Calculated properties

We ran transition-state theory on optB88-vdW//r²SCAN+rVV10 on the reaction O-[C3H9Si]* + CoCp2 → O-Co(C5H5)* + [C3H9Si]C5H5 (CoCp2 = bis(cyclopentadienyl)cobalt) at a full inhibitor layer of (dimethylamino)trimethylsilane (bound by SiMe3(NMe2) + H* → SiC3H9* + C2H7N; 2.8 per nm²) on amorphous SiO2 with 4.1 OH per nm² (1.45 nm² cell, gas at 10 Pa) (remark: not checked against measurements; from a constrained structure, not a true saddle; one patch of a glass that a learned potential made; the final products' energy is unknown; the slab has a lower form; with estimated vibrations) and found that its log10 of the net turnover frequency in s⁻¹ at 150 °C, neglecting competing reactions is -34.5, its log10 of the net turnover frequency in s⁻¹ at 250 °C, neglecting competing reactions is -28.1 and its log10 of the net turnover frequency in s⁻¹ at 350 °C, neglecting competing reactions is -23.8.

When the reaction O-H* + SiH3Me → O-SiH2Me* + H2 (SiH3Me = methylsilane) on amorphous HfO2 with 6.7 OH/nm² (surface cell area 1.19 nm², p = 10 Pa) is calculated with transition-state theory on rev-vdW-DF2//r²SCAN+rVV10 (remark: this method missed its lab check on sticking probabilities; one patch of a glass that a learned potential made; other bonds change too), the log10 of the net turnover frequency in s⁻¹ at 150 °C, neglecting competing reactions is -1.7, the log10 of the net turnover frequency in s⁻¹ at 250 °C, neglecting competing reactions is -1.5, the log10 of the net turnover frequency in s⁻¹ at 350 °C, neglecting competing reactions is -1.3 and the log10 of the net turnover frequency in s⁻¹ at 450 °C, neglecting competing reactions is -1.1.

We ran transition-state theory on HSE06-D3(BJ)//r²SCAN+rVV10 on the reaction O-H* + MoCl5 → O-MoCl4* + HCl at a full inhibitor layer of butyl(dimethylamino)dimethylsilane (bound by SiMe2(nBu)(NMe2) + H* → SiC6H15* + C2H7N; 2.7 per nm²), less one molecule per cell, on amorphous Al2O3 with 7.2 OH/nm² (surface cell area 1.11 nm², p = 10 Pa) (remark: not checked against measurements; an unconfirmed saddle; one patch of a glass that a learned potential made; the reference layer relaxed to a lower form; the separated products may be too high; the slab has a lower form; with estimated vibrations) and found that its log10 of the net turnover frequency in s⁻¹ at 250 °C, neglecting competing reactions is 0.8, its log10 of the net turnover frequency in s⁻¹ at 400 °C, neglecting competing reactions is 0.2 and its log10 of the net turnover frequency in s⁻¹ at 550 °C, neglecting competing reactions is 0.0.

We ran transition-state theory on HSE06-D3(BJ)//r²SCAN+rVV10 on the reaction N-H* + Ru(EtCp)2 → N-Ru(EtCp)* + EtCpH (Ru(EtCp)2 = bis(ethylcyclopentadienyl)ruthenium) at a full inhibitor layer of benzotriazole (bound by benzotriazole + NH2* → C6H4N3* + NH3; 3.4 per nm²), less one molecule per cell, on amorphous Si3N4 with 4.3 NH2 and 4.3 NH per nm² (1.16 nm² cell, gas at 10 Pa) (remark: not checked against measurements; its edge-sharing tetrahedra may be unusually reactive; one patch of a glass that a learned potential made; the slab has a lower form; with estimated vibrations) and found that its log10 of the net turnover frequency in s⁻¹ at 150 °C, neglecting competing reactions is -25.3, its log10 of the net turnover frequency in s⁻¹ at 250 °C, neglecting competing reactions is -20.7 and its log10 of the net turnover frequency in s⁻¹ at 350 °C, neglecting competing reactions is -17.6.

We ran transition-state theory on optB88-vdW//r²SCAN+rVV10 on the reaction [C6H5N]H* + Ta(NMe2)5 → [C6H5N]Ta(NMe2)4* + HNMe2 (Ta(NMe2)5 = pentakis(dimethylamido)tantalum) at a full inhibitor layer of aniline (bound by aniline → C6H6N* + ½ H2; 1.9 per nm²) on bare Ru(0001) (1.57 nm² cell, gas at 10 Pa) (remark: not checked against measurements; with estimated vibrations) and found that its log10 of the net turnover frequency in s⁻¹ at 150 °C, neglecting competing reactions is -4.6, its log10 of the net turnover frequency in s⁻¹ at 250 °C, neglecting competing reactions is -5.0 and its log10 of the net turnover frequency in s⁻¹ at 350 °C, neglecting competing reactions is -5.3.

We ran transition-state theory on r²SCAN+rVV10 on the reaction [C6H5N]H* + Ru(EtCp)2 → [C6H5N]Ru(EtCp)* + EtCpH (Ru(EtCp)2 = bis(ethylcyclopentadienyl)ruthenium) at a full inhibitor layer of aniline (bound by aniline → C6H6N* + ½ H2; 2.6 per nm²) on bare (110) face of molybdenum (surface cell area 1.54 nm², p = 10 Pa) (remark: not checked against measurements; with estimated vibrations) and found that its log10 of the net turnover frequency in s⁻¹ at 150 °C, neglecting competing reactions is -33.1, its log10 of the net turnover frequency in s⁻¹ at 250 °C, neglecting competing reactions is -27.1 and its log10 of the net turnover frequency in s⁻¹ at 350 °C, neglecting competing reactions is -23.0.

We ran transition-state theory on r²SCAN+rVV10 on the reaction [C5H4N]* + MoO2Cl2 → Cl* + [C5H4N]MoO2Cl* at a full inhibitor layer of pyridine (bound by pyridine → C5H4N* + H*; 3.8 per nm²) on bare TiSi2(001) in the C54 phase (surface cell area 1.57 nm², p = 10 Pa) (remark: not checked against measurements; from a constrained structure, not a true saddle; the adsorbed precursor is ionized, so this holds only at about one per cell; the product can fall back, so it assumes a further step that takes 1 s; the slab has a lower form; with estimated vibrations) and found that its log10 of the net turnover frequency in s⁻¹ at 250 °C, neglecting competing reactions is -12.3, its log10 of the net turnover frequency in s⁻¹ at 400 °C, neglecting competing reactions is -12.6 and its log10 of the net turnover frequency in s⁻¹ at 550 °C, neglecting competing reactions is -12.9.

We ran transition-state theory on optB88-vdW//r²SCAN+rVV10 on the reaction Hf(NEtMe)4 → C12H31HfN4* + H* (by C-H scission; Hf(NEtMe)4 = tetrakis(ethylmethylamido)hafnium) at a full inhibitor layer of butanal (bound by butanal → C4H7O* + ½ H2; 4.0 per nm²), less one molecule per cell, on bare (110) face of tungsten (surface cell area 1.48 nm², p = 10 Pa) (remark: not checked against measurements; a product has no bond to the surface, and might desorb; assumes that the H is carried off; with estimated vibrations) and found that its log10 of the net turnover frequency in s⁻¹ at 150 °C, neglecting competing reactions is -0.3, its log10 of the net turnover frequency in s⁻¹ at 250 °C, neglecting competing reactions is -1.6 and its log10 of the net turnover frequency in s⁻¹ at 350 °C, neglecting competing reactions is -2.5.

We ran transition-state theory on optB88-vdW//r²SCAN+rVV10 on the reaction O-H* + Ti(NMe2)4 → O-Ti(NMe2)3* + HNMe2 (Ti(NMe2)4 = tetrakis(dimethylamido)titanium) at a full inhibitor layer of (dimethylamino)trimethylsilane (bound by SiMe3(NMe2) + H* → SiC3H9* + C2H7N; 3.4 per nm²), less one molecule per cell, on amorphous TiO2 with 4.1 OH/nm² (surface cell area 1.46 nm², p = 10 Pa) (remark: not checked against measurements; one patch of a glass that a learned potential made; with estimated vibrations) and found that its log10 of the net turnover frequency in s⁻¹ at 150 °C, neglecting competing reactions is 4.2, its log10 of the net turnover frequency in s⁻¹ at 250 °C, neglecting competing reactions is 4.2 and its log10 of the net turnover frequency in s⁻¹ at 350 °C, neglecting competing reactions is 4.0.

When the reaction HfCp(NMe2)3 → Hf(C5H5)(NMe2)2* + NMe2* (HfCp(NMe2)3 = (cyclopentadienyl)tris(dimethylamido)hafnium) at a full inhibitor layer of pivalic acid (bound by tBuCOOH → C5H9O2* + ½ H2; 3.4 per nm²) on bare (111) face of copper (surface cell area 1.48 nm², p = 10 Pa) is calculated with transition-state theory on r²SCAN+rVV10 (remark: not checked against measurements; a structure isn't fully relaxed; from a constrained structure, not a true saddle; the final products' energy is unknown; the inhibitors move aside, over an unknown barrier; with estimated vibrations), the log10 of the net turnover frequency in s⁻¹ at 150 °C, neglecting competing reactions is -43.2, the log10 of the net turnover frequency in s⁻¹ at 250 °C, neglecting competing reactions is -36.0 and the log10 of the net turnover frequency in s⁻¹ at 350 °C, neglecting competing reactions is -31.1.

We ran transition-state theory on rev-vdW-DF2//r²SCAN+rVV10 on the reaction AsH3 → AsH2* + H* on bare Si(100), with buckled dimers (p(2×2)) (1.18 nm² cell, gas at 10 Pa) (remark: this method missed its lab check on sticking probabilities; a by-product's leaving isn't counted; a lower path may exist) and found that its log10 of the net turnover frequency in s⁻¹ at 150 °C, neglecting competing reactions is 4.5, its log10 of the net turnover frequency in s⁻¹ at 250 °C, neglecting competing reactions is 4.4, its log10 of the net turnover frequency in s⁻¹ at 350 °C, neglecting competing reactions is 3.6 and its log10 of the net turnover frequency in s⁻¹ at 450 °C, neglecting competing reactions is 1.6.

When the reaction O-H* + Ru(tmm)(CO)3 → O-Ru(CO)3(tmm·H)* (Ru(tmm)(CO)3 = tricarbonyl(trimethylenemethane)ruthenium) at a full inhibitor layer of (dimethylamino)trimethylsilane (bound by SiMe3(NMe2) + H* → SiC3H9* + C2H7N; 2.5 per nm²), less one molecule per cell, on model Ru native oxide: disordered RuO2 overlayer on Ru(0001), 3.8 OH per nm² (surface cell area 1.57 nm², p = 10 Pa) is calculated with transition-state theory on rev-vdW-DF2//r²SCAN+rVV10 (remark: not checked against measurements; its electronic state is in doubt; one patch of a glass that a learned potential made; other bonds change too; the product can fall back, so it assumes a further step that takes 1 s; with estimated vibrations), the log10 of the net turnover frequency in s⁻¹ at 150 °C, neglecting competing reactions is -17.2, the log10 of the net turnover frequency in s⁻¹ at 250 °C, neglecting competing reactions is -16.6 and the log10 of the net turnover frequency in s⁻¹ at 350 °C, neglecting competing reactions is -16.2.

We ran transition-state theory on r²SCAN+rVV10 on the reaction HfCp2Me2 → Hf(C5H5)2Me* + Me* (HfCp2Me2 = bis(cyclopentadienyl)dimethylhafnium) on a-WO3 with 4.1 OH/nm² (W native oxide model) (surface cell area 1.46 nm², p = 10 Pa) (remark: this method missed its lab check on sticking probabilities; one patch of a glass that a learned potential made; the product can fall back, so it assumes a further step that takes 1 s; with estimated vibrations) and found that its log10 of the net turnover frequency in s⁻¹ at 150 °C, neglecting competing reactions is 1.7, its log10 of the net turnover frequency in s⁻¹ at 250 °C, neglecting competing reactions is 0.4, its log10 of the net turnover frequency in s⁻¹ at 350 °C, neglecting competing reactions is -2.0 and its log10 of the net turnover frequency in s⁻¹ at 450 °C, neglecting competing reactions is -3.8.

When the reaction RuCp2 → C10H9Ru* + H* (by C-H scission, with the H going to the surface's N; RuCp2 = bis(cyclopentadienyl)ruthenium) at a full inhibitor layer of trimethoxy(propyl)silane (bound by Si(nPr)(OMe)3 → SiC5H13O2* + CH3O*; 1.7 per nm²) on bare TiN(100) slab (surface cell area 1.78 nm², p = 10 Pa) is calculated with transition-state theory on r²SCAN+rVV10 (remark: not checked against measurements; the product can fall back, so it assumes a further step that takes 1 s; with estimated vibrations), the log10 of the net turnover frequency in s⁻¹ at 150 °C, neglecting competing reactions is -26.7, the log10 of the net turnover frequency in s⁻¹ at 250 °C, neglecting competing reactions is -23.9 and the log10 of the net turnover frequency in s⁻¹ at 350 °C, neglecting competing reactions is -22.0.